r²SCAN gives an O atom (bonded to 1 In, 1 Ga and 2 Zn; 3.50 Å from the defect) at an O vacancy holding one H (charge -1; as H on metal; the missing O was bonded to 1 In, 1 Ga and 1 Zn; nearest metals In at 1.7 Å, Ga at 1.8 Å, Zn at 2.1 Å, Zn at 2.8 Å and Ga at 3.1 Å) in amorphous InGaZnO4 (cooled at 3 K/ps) (remark: such values missed their lab check; a learned potential made the glass; metals trap two of the electrons, and in HSE06 such forms are almost never as stable as charge +1) an electric quadrupole coupling constant C_Q of the O-17 nucleus of -1.57 MHz and a ηQ of 0.70.
LAK on r2SCAN geometries predicts that an O atom (bonded to 1 In, 1 Ga and 2 Zn; 3.26 Å from the defect) at interstitial H (charge +1; as a hydroxyl; nearest metals Ga at 2.4 Å, In at 2.7 Å, Ga at 2.8 Å, In at 2.8 Å and In at 2.8 Å) in non-crystalline In–Ga–Zn oxide with [In]:[Ga]:[Zn] = 4:2:3 (remark: such values missed their lab check; a learned potential made the glass) has an electric quadrupole coupling constant C_Q of the O-17 nucleus of -2.11 MHz.
HSE06 on r2SCAN geometries gives an O atom (bonded to 2 In, 1 Ga and 1 Zn at 1.93 to 2.35 Å) in non-crystalline In–Ga–Zn oxide with [In]:[Ga]:[Zn] = 5:1:6 (non-defective cell, melt-quench realization 1) (remark: such values missed their lab check; a learned potential made the glass) an electric quadrupole coupling constant C_Q of the O-17 nucleus of 3.44 MHz.
LAK on r2SCAN geometries predicts that an O atom (bonded to 3 Ga at 1.82 to 1.95 Å) (the higher in coupling of 2 such) in amorphous Ga₂O₃ (non-defective cell, melt-quench realization 2) (remark: such values missed their lab check; a learned potential made the glass) has an electric quadrupole coupling constant C_Q of the O-17 nucleus of 5.39 MHz.